We ran GGA-PBE on In2Ba3P4 [C2/c, monoclinic] and found that its volume is 31 Å³/atom.